gas-phase reaction BH2OCH(CH2N(CH3)2)(CH3) → CH3N(CH3)CH2CHCH2 + BH2OH by rev-vdW-DF2//PBE0-D3(BJ) (remark: not checked against measurements) -> enthalpy change for the reaction at 298 K 110.5 kJ mol⁻¹